Mn replacing Ru in RuIr3 in P6_3/mmc (sublattice concentration 1/6) was studied in r2SCAN, where its unit-cell parameter a equals 5.451 angstrom, its lattice parameter c equals 4.364 angstrom, its average nearest-neighbor distance at the 12-coordinate dopant site equals 2.710 angstrom and its relative change in mean atomic volume equals -0.055 %.